DFT results

Ta_i in InSb was studied in DD-RSH-CAM (remark: this charge state isn't settled), where its closest tantalum–indium distance, charge state +2 equals 3.02 Å.